DFT results

1. zircon-type LuVO4 (space group I41/amd, #141), native vanadium interstitial, at the allowed chemical potentials that minimize its formation energy: r2SCAN with HSE06 band edges formation energy (charge +5, Fermi level at VBM) -8.78 eV, formation energy (charge +4, Fermi level at VBM) -8.08 eV, formation energy (charge +3, Fermi level at VBM) -6.93 eV, formation energy (charge +2, Fermi level at VBM) -4.82 eV, formation energy (charge +1, Fermi level at VBM) -1.49 eV
2. Mn5GeB2 (space group I4/mcm), (001) surface, ending in half a plane of Ge over 2 Mn: DFT (r2SCAN) outward relaxation of surface Ge atoms relative to the slab center 0.10 Å
3. Sc4PdAg3 intermetallic (space group P4/mmm, #123), (110)-oriented surface, terminated by Sc4PdAg3 over Sc4PdAg3: DFT (r2SCAN) E_vac − EF 3.59 eV
4. CaF2 (calcium fluoride) (space group Fm-3m, #225), Y_Ca-F_i complex: hybrid DFT (HSE06) E(1+/0) - E_VBM 1.38 eV, E_CBM - E(1+/0) 8.07 eV